compound & symmetry & functional & remark & energy relative to the composition-weighted average of Ca3GeO and Mg3GeO in their Imma forms [meV/atom] \\
\hline
CaMg5Ge2O2 & #44 & SG4 & doubtful & 23.16 \\
Ca5MgGe2O2 & #44 & HISS & doubtful: the cell and its end members may not have kept one structure & 18.66 \\